Crystal	Symmetry	Case	Method	Remark	Result
cubic BSc₃Sn	Pm3̄m, #221	hole carriers	r²SCAN+SOC	The undoped crystal's own electrons and holes change the coefficient by 10 μV/K or more up to 10²¹ per cm³ at 300 K, up to 10²¹ at 600 K and up to 10²¹ at 900 K, and the second set's often at heavier doping and lower temperature too. Those values hang on the overlap, and on giving electrons and holes the same relaxation time. r2SCAN can close a real gap. HSE06 gives these bands no gap	Seebeck coefficient (1e+18 cm⁻³ doping, 900 K) 35 uV/K; Seebeck coefficient (1e+19 cm⁻³ doping, 900 K) 35 uV/K; Seebeck coefficient (1e+20 cm⁻³ doping, 900 K) 38 uV/K; Seebeck coefficient (1e+21 cm⁻³ doping, 900 K) 55 uV/K
orthorhombic Cu₂GeO₃	Imm2, #44	negative charge carriers (e⁻)	r²SCAN+SOC	The undoped crystal's own electrons and holes change the coefficient by 10 μV/K or more up to 10¹⁹ per cm³ at 300 K, up to 10²⁰ at 600 K and up to 10²⁰ at 900 K, and the second set's often at heavier doping and lower temperature too. Those values hang on the gap, and on giving electrons and holes the same relaxation time. r2SCAN can close a real gap. HSE06 gives these bands a gap of 1.30 eV	Seebeck coefficient (1e+18 cm⁻³ doping, 900 K) -92 uV/K; Seebeck coefficient (1e+19 cm⁻³ doping, 900 K) -93 uV/K; Seebeck coefficient (1e+20 cm⁻³ doping, 900 K) -97 uV/K
monoclinic Pb₆Se₅	C2/m, #12	negative charge carriers (e⁻)	r²SCAN+SOC	The undoped crystal's own electrons and holes change the coefficient by 10 μV/K or more up to 10²¹ per cm³ at 300 K, up to 10²¹ at 600 K and up to 10²¹ at 900 K, and the second set's often at heavier doping and lower temperature too. Those values hang on the overlap, and on giving electrons and holes the same relaxation time. r2SCAN can close a real gap. HSE06 gives these bands no gap	Seebeck coefficient (1e+18 cm⁻³ doping, 900 K) -9 uV/K; Seebeck coefficient (1e+19 cm⁻³ doping, 900 K) -10 uV/K; Seebeck coefficient (1e+20 cm⁻³ doping, 900 K) -15 uV/K; Seebeck coefficient (1e+21 cm⁻³ doping, 900 K) -39 uV/K
ferroelectric LiO₃Ta	-	hole carriers	HSE06+SOC	-	Seebeck coefficient (1e+18 cm⁻³ doping, 900 K) 888 uV/K; Seebeck coefficient (1e+19 cm⁻³ doping, 900 K) 690 uV/K; Seebeck coefficient (1e+20 cm⁻³ doping, 900 K) 492 uV/K; Seebeck coefficient (1e+21 cm⁻³ doping, 900 K) 296 uV/K
monoclinic Ni₃O₈Zn₂	C2/m, #12	hole carriers	r²SCAN+U+SOC	The undoped crystal's own electrons and holes change the coefficient by 10 μV/K or more up to 10¹⁹ per cm³ at 900 K, and the second set's often at heavier doping and lower temperature too. Those values hang on the gap, and on giving electrons and holes the same relaxation time. HSE06 gives these bands a gap of 2.32 eV	Seebeck coefficient (1e+18 cm⁻³ doping, 900 K) 7 uV/K; Seebeck coefficient (1e+19 cm⁻³ doping, 900 K) 534 uV/K; Seebeck coefficient (1e+20 cm⁻³ doping, 900 K) 402 uV/K; Seebeck coefficient (1e+21 cm⁻³ doping, 900 K) 206 uV/K
tetragonal Br₄Cs₂I₂Pd	I4/mmm, #139	hole carriers	HSE06+SOC	-	Seebeck coefficient (1e+18 cm⁻³ doping, 900 K) 359 uV/K; Seebeck coefficient (1e+19 cm⁻³ doping, 900 K) 514 uV/K; Seebeck coefficient (1e+20 cm⁻³ doping, 900 K) 324 uV/K; Seebeck coefficient (1e+21 cm⁻³ doping, 900 K) 147 uV/K
triclinic C₄K₃N₄O₂Re	P1̄, #2	hole carriers	HSE06+SOC	The holes are so heavy that they may hop rather than move in bands, which the calculation assumes	Seebeck coefficient (1e+18 cm⁻³ doping, 900 K) 774 uV/K; Seebeck coefficient (1e+19 cm⁻³ doping, 900 K) 575 uV/K; Seebeck coefficient (1e+20 cm⁻³ doping, 900 K) 376 uV/K; Seebeck coefficient (1e+21 cm⁻³ doping, 900 K) 166 uV/K
monoclinic Mg₂N₃Ta	C2/c, #15	hole carriers	r²SCAN+SOC	-	Seebeck coefficient (1e+18 cm⁻³ doping, 900 K) 612 uV/K; Seebeck coefficient (1e+19 cm⁻³ doping, 900 K) 415 uV/K; Seebeck coefficient (1e+20 cm⁻³ doping, 900 K) 228 uV/K; Seebeck coefficient (1e+21 cm⁻³ doping, 900 K) 115 uV/K
NiSnZr half-Heusler	-	hole carriers	HSE06+SOC	-	Seebeck coefficient (1e+18 cm⁻³ doping, 900 K) -102 uV/K; Seebeck coefficient (1e+19 cm⁻³ doping, 900 K) 156 uV/K; Seebeck coefficient (1e+20 cm⁻³ doping, 900 K) 325 uV/K; Seebeck coefficient (1e+21 cm⁻³ doping, 900 K) 149 uV/K
trigonal BiO₆PdSb	P312, #149	negative charge carriers (e⁻)	r²SCAN+SOC	The undoped crystal's own electrons and holes change the coefficient by 10 μV/K or more up to 10¹⁸ per cm³ at 900 K, and the second set's often at heavier doping and lower temperature too. Those values hang on the gap, and on giving electrons and holes the same relaxation time. r2SCAN usually makes a gap too narrow. HSE06 gives these bands a gap of 1.62 eV	Seebeck coefficient (1e+18 cm⁻³ doping, 900 K) -477 uV/K; Seebeck coefficient (1e+19 cm⁻³ doping, 900 K) -381 uV/K; Seebeck coefficient (1e+20 cm⁻³ doping, 900 K) -202 uV/K; Seebeck coefficient (1e+21 cm⁻³ doping, 900 K) -101 uV/K
orthorhombic BFMg₂O₃	Pnma, #62	negative charge carriers (e⁻)	r²SCAN+SOC	-	Seebeck coefficient (1e+18 cm⁻³ doping, 900 K) -542 uV/K; Seebeck coefficient (1e+19 cm⁻³ doping, 900 K) -345 uV/K; Seebeck coefficient (1e+20 cm⁻³ doping, 900 K) -163 uV/K
orthorhombic ordered Mg₀.₅Hg₀.₅Se	Pmn2₁, #31	negative charge carriers (e⁻)	r²SCAN+SOC	-	Seebeck coefficient (1e+18 cm⁻³ doping, 900 K) -380 uV/K; Seebeck coefficient (1e+19 cm⁻³ doping, 900 K) -201 uV/K; Seebeck coefficient (1e+20 cm⁻³ doping, 900 K) -74 uV/K
MgV2O6	C2/c	electrons	r²SCAN+SOC	The electrons are so heavy that they may hop rather than move in bands, which the calculation assumes	Seebeck coefficient (1e+18 cm⁻³ doping, 900 K) -861 uV/K; Seebeck coefficient (1e+19 cm⁻³ doping, 900 K) -663 uV/K; Seebeck coefficient (1e+20 cm⁻³ doping, 900 K) -465 uV/K; Seebeck coefficient (1e+21 cm⁻³ doping, 900 K) -266 uV/K
Cu2ZnSiSe2S2	Fmm2	holes	r²SCAN+SOC	-	Seebeck coefficient (1e+18 cm⁻³ doping, 900 K) 755 uV/K; Seebeck coefficient (1e+19 cm⁻³ doping, 900 K) 567 uV/K; Seebeck coefficient (1e+20 cm⁻³ doping, 900 K) 371 uV/K; Seebeck coefficient (1e+21 cm⁻³ doping, 900 K) 191 uV/K
triclinic ordered Ba₂SiTe₂.₅Se₁.₅	P1, #1	hole carriers	r²SCAN+SOC	-	Seebeck coefficient (1e+18 cm⁻³ doping, 900 K) 629 uV/K; Seebeck coefficient (1e+19 cm⁻³ doping, 900 K) 432 uV/K; Seebeck coefficient (1e+20 cm⁻³ doping, 900 K) 241 uV/K; Seebeck coefficient (1e+21 cm⁻³ doping, 900 K) 83 uV/K
orthorhombic BaGaLaO₄	P2₁2₁2₁, #19	negative charge carriers (e⁻)	r²SCAN+SOC	-	Seebeck coefficient (1e+18 cm⁻³ doping, 900 K) -706 uV/K; Seebeck coefficient (1e+19 cm⁻³ doping, 900 K) -507 uV/K; Seebeck coefficient (1e+20 cm⁻³ doping, 900 K) -311 uV/K; Seebeck coefficient (1e+21 cm⁻³ doping, 900 K) -124 uV/K
tetragonal BaFScSe₂	P4/mmm, #123	hole carriers	HSE06+SOC	-	Seebeck coefficient (1e+18 cm⁻³ doping, 900 K) 593 uV/K; Seebeck coefficient (1e+19 cm⁻³ doping, 900 K) 397 uV/K; Seebeck coefficient (1e+20 cm⁻³ doping, 900 K) 220 uV/K; Seebeck coefficient (1e+21 cm⁻³ doping, 900 K) 120 uV/K
monoclinic AsMgPSi	Cc, #9	hole carriers	r²SCAN+SOC	-	Seebeck coefficient (1e+18 cm⁻³ doping, 900 K) 730 uV/K; Seebeck coefficient (1e+19 cm⁻³ doping, 900 K) 532 uV/K; Seebeck coefficient (1e+20 cm⁻³ doping, 900 K) 342 uV/K; Seebeck coefficient (1e+21 cm⁻³ doping, 900 K) 169 uV/K
triclinic Cs₂GeLi₂O₄	P1̄, #2	hole carriers	HSE06+SOC	The holes are so heavy that they may hop rather than move in bands, which the calculation assumes	Seebeck coefficient (1e+18 cm⁻³ doping, 900 K) 818 uV/K; Seebeck coefficient (1e+19 cm⁻³ doping, 900 K) 619 uV/K; Seebeck coefficient (1e+20 cm⁻³ doping, 900 K) 421 uV/K; Seebeck coefficient (1e+21 cm⁻³ doping, 900 K) 224 uV/K
orthorhombic Ag₂GeS₂Te	Imm2, #44	hole carriers	HSE06+SOC	-	Seebeck coefficient (1e+18 cm⁻³ doping, 900 K) 568 uV/K; Seebeck coefficient (1e+19 cm⁻³ doping, 900 K) 410 uV/K; Seebeck coefficient (1e+20 cm⁻³ doping, 900 K) 226 uV/K; Seebeck coefficient (1e+21 cm⁻³ doping, 900 K) 100 uV/K
tetragonal ordered AgIn₀.₅Al₀.₅Se₂	I4̄, #82	negative charge carriers (e⁻)	HSE06+SOC	-	Seebeck coefficient (1e+18 cm⁻³ doping, 900 K) -394 uV/K; Seebeck coefficient (1e+19 cm⁻³ doping, 900 K) -206 uV/K; Seebeck coefficient (1e+20 cm⁻³ doping, 900 K) -72 uV/K
monoclinic Sb₂Zn	P2₁/c, #14	negative charge carriers (e⁻)	HSE06+SOC	-	Seebeck coefficient (1e+18 cm⁻³ doping, 900 K) -416 uV/K; Seebeck coefficient (1e+19 cm⁻³ doping, 900 K) -428 uV/K; Seebeck coefficient (1e+20 cm⁻³ doping, 900 K) -244 uV/K; Seebeck coefficient (1e+21 cm⁻³ doping, 900 K) -78 uV/K
Cd4TeSe3	P-43m	holes	HSE06+SOC	-	Seebeck coefficient (1e+18 cm⁻³ doping, 900 K) 651 uV/K; Seebeck coefficient (1e+19 cm⁻³ doping, 900 K) 454 uV/K; Seebeck coefficient (1e+20 cm⁻³ doping, 900 K) 263 uV/K; Seebeck coefficient (1e+21 cm⁻³ doping, 900 K) 113 uV/K
trigonal GaO₃Si	P3̄1m, #162	hole carriers	r²SCAN+SOC	-	Seebeck coefficient (1e+18 cm⁻³ doping, 900 K) 654 uV/K; Seebeck coefficient (1e+19 cm⁻³ doping, 900 K) 457 uV/K; Seebeck coefficient (1e+20 cm⁻³ doping, 900 K) 269 uV/K; Seebeck coefficient (1e+21 cm⁻³ doping, 900 K) 135 uV/K
cubic Ga₂In₆O₈Pt	Fm3̄m, #225	hole carriers	r²SCAN+SOC	The undoped crystal's own electrons and holes change the coefficient by 10 μV/K or more up to 10¹⁸ per cm³ at 600 K and up to 10¹⁹ at 900 K, and the second set's often at heavier doping and lower temperature too. Those values, of which some even have their sign reversed, hang on the gap, and on giving electrons and holes the same relaxation time. r2SCAN usually makes a gap too narrow. HSE06 gives these bands a gap of 1.47 eV; The holes are so heavy that they may hop rather than move in bands, which the calculation assumes	Seebeck coefficient (1e+18 cm⁻³ doping, 900 K) -381 uV/K; Seebeck coefficient (1e+19 cm⁻³ doping, 900 K) 450 uV/K; Seebeck coefficient (1e+20 cm⁻³ doping, 900 K) 426 uV/K; Seebeck coefficient (1e+21 cm⁻³ doping, 900 K) 225 uV/K
ScAlF6	Fm-3m	electrons	r²SCAN+SOC	The electrons are so heavy that they may hop rather than move in bands, which the calculation assumes	Seebeck coefficient (1e+18 cm⁻³ doping, 900 K) -925 uV/K; Seebeck coefficient (1e+19 cm⁻³ doping, 900 K) -726 uV/K; Seebeck coefficient (1e+20 cm⁻³ doping, 900 K) -528 uV/K; Seebeck coefficient (1e+21 cm⁻³ doping, 900 K) -328 uV/K
orthorhombic GaO₆Y₃	Cmc2₁, #36	negative charge carriers (e⁻)	HSE06+SOC	-	Seebeck coefficient (1e+18 cm⁻³ doping, 900 K) -539 uV/K; Seebeck coefficient (1e+19 cm⁻³ doping, 900 K) -343 uV/K; Seebeck coefficient (1e+20 cm⁻³ doping, 900 K) -160 uV/K
tetragonal BLiO₄Si	I4̄, #82	negative charge carriers (e⁻)	r²SCAN+SOC	-	Seebeck coefficient (1e+18 cm⁻³ doping, 900 K) -565 uV/K; Seebeck coefficient (1e+19 cm⁻³ doping, 900 K) -368 uV/K; Seebeck coefficient (1e+20 cm⁻³ doping, 900 K) -181 uV/K
trigonal Mg₄Nb₂O₉	P3̄c1, #165	hole carriers	r²SCAN+SOC	-	Seebeck coefficient (1e+18 cm⁻³ doping, 900 K) 840 uV/K; Seebeck coefficient (1e+19 cm⁻³ doping, 900 K) 641 uV/K; Seebeck coefficient (1e+20 cm⁻³ doping, 900 K) 443 uV/K; Seebeck coefficient (1e+21 cm⁻³ doping, 900 K) 244 uV/K
Ca4Bi2O9	P-3c1	electrons	r²SCAN+SOC	-	Seebeck coefficient (1e+18 cm⁻³ doping, 900 K) -556 uV/K; Seebeck coefficient (1e+19 cm⁻³ doping, 900 K) -359 uV/K; Seebeck coefficient (1e+20 cm⁻³ doping, 900 K) -173 uV/K; Seebeck coefficient (1e+21 cm⁻³ doping, 900 K) -36 uV/K
tetragonal Cu₂O₅S₂Sc₂Sr₃	I4/mmm, #139	negative charge carriers (e⁻)	HSE06+SOC	-	Seebeck coefficient (1e+18 cm⁻³ doping, 900 K) -519 uV/K; Seebeck coefficient (1e+19 cm⁻³ doping, 900 K) -323 uV/K; Seebeck coefficient (1e+20 cm⁻³ doping, 900 K) -146 uV/K
monoclinic GeO₈P₂Zn	C2/m, #12	hole carriers	HSE06+SOC	-	Seebeck coefficient (1e+18 cm⁻³ doping, 900 K) 717 uV/K; Seebeck coefficient (1e+19 cm⁻³ doping, 900 K) 519 uV/K; Seebeck coefficient (1e+20 cm⁻³ doping, 900 K) 323 uV/K; Seebeck coefficient (1e+21 cm⁻³ doping, 900 K) 146 uV/K